When Cu_Rh in La2RhZn3 (Pmm2) (1 out of 4) is calculated with HSE, the electronic density of states near the Fermi level (within about 0.4 eV) is 0.626 states/eV per atom.
We ran revTPSS on Cu3NiTe3Se (R3m) (remark: doubtful: it includes the strain energy of another functional's geometry) and found that its E_mix (ref. Cu3NiTe4 and Cu3NiSe4, both P-43m) is -5.280 meV atom⁻¹.
When vanadium sesquisulfide(11-20) surface (R-3c) (film thickness 8.4 Å) is calculated with HSE (remark: doubtful), the EA is 5.08 eV.
We ran rVV10 on neutral Se_i in AlSbSe4 (C2/m) (36 atoms per supercell, pure elements as reference) and found that its energy of formation is 0.30 eV.
We ran r²SCAN-L on As_Ti in 1T-titanium diselenide (P-3m1) (1 out of 9) (remark: doubtful: it includes the strain energy of another functional's geometry) and found that its substitution energy E_sub is 3.92 eV.
We ran HISS on a (001) film of MgAs2 (~8 Å thick) and found that its EA is 3.27 eV.
We ran HSE on neutral Si_i in Mg15Si (P-6m2) (supercell size: 48 atoms) and found that its electronic density of states near the Fermi level (within about 0.4 eV) is 0.341 states/eV per atom.
When K2AlGaSe4 (C2) is calculated with AM05, the conduction-band effective mass is 0.28 m_0.
When neutral Ga_Mg in MgZrGa6 (P4/mmm) (supercell size: 32 atoms) is calculated with LDA, the electronic density of states near the Fermi level (within about 0.4 eV) is 0.383 states/eV per atom.
We ran rVV10 on a sheet of NpOI (P4/nmm) (1 layer) and found that its enthalpy of formation is -2.46 eV per atom.
We ran GGA-PBEsol on a (10-10) film of Sc3Ru2NiSn3 (around 13 Å in thickness, indices relative to the ordered structure's axes) and found that its electron work function is 3.98 eV.
When a (0001) film of TaRu3 (about 9 Å thick, with Rh for the outermost Ru) is calculated with GGA-PBEsol, the average nearest-neighbor distance ⟨dNN⟩ is 2.578 Å, the out-of-plane distance between the outermost atoms is 6.489 Å and the nearest-neighbor distance between a substituted site and the rest of the film is 2.608 Å.
We ran PET-OMat-S (machine-learned potential) on SrPd4Bi2 (P4_2/mnm) and found that its average volume per atom is 22.0 Å^3/atom.
We ran HISS on the (010) surface of AgCu5 (Amm2) (6.6 Å film) (remark: doubtful: it includes the strain energy of another functional's geometry) and found that its surface energy σ is 1.27 J/m2.
We ran GGA-PBEsol on V3Mo2Cr4(10-10) surface (P-3m1) (film thickness 3.6 Å) and found that its electronic density of states near the Fermi level (within about 0.2 eV) is 1.222 states/eV per atom.
We ran GGA-PBEsol on Ti8Ta (I4/mmm) and found that its average volume per atom is 16.8 Å^3/atom.
When β-tungsten monoboride(100) surface (film thickness 4.7 Å) is calculated with HSE (remark: doubtful: it includes the strain energy of another functional's geometry), the surface energy σ is 4.08 J/m2.
When Sr2Mo3WS12 (C2) is calculated with GGA-PBEsol, the enthalpy of formation is -0.84 eV per atom.
When NbPtCu(11-20) surface (P-6m2) (film thickness 8.6 Å) is calculated with GGA-PBEsol, the electron work function is 4.80 eV.
We ran HSE on Ca4TiN4 (P-1) and found that its calculated largest energy gap near the Fermi level is 2.489 eV and its calculated E_LUMO − E_HOMO is 2.489 eV.
When Sn2ZrTiO6 (I4mm) is calculated with GGA-PBEsol, the enthalpy of formation is -2.45 eV per atom.
We ran GGA-PBEsol on Ag7Al(100) surface (I4/mmm) (film thickness 8.1 Å) and found that its electron work function is 4.48 eV.
When BaSr2CaO4 (P4/mmm) is calculated with r²SCAN, the conduction-band effective mass is 0.53 m_0.
We ran GGA-PBEsol on F_O (site 4 of 5) in Li2UMo2O10 (P-1) (with 5% fluorine) and found that its net μ_spin per cell is 1 μB and its largest on-site spin moment is 0.213 μB.